Computed values

We ran r2SCAN on AlAu2Hf in Fm-3m, No. 225 and found that its mean density of states in a window of roughly ±0.4 eV centred on EF is 0.267 states/eV per atom.
We ran PBEsol on Bi substituting for Ti (3-fold site) in Ti8CN4 in R-3m (1 in 16) and found that its mean density of states in a window of roughly ±0.4 eV centred on EF is 0.549 states/eV per atom.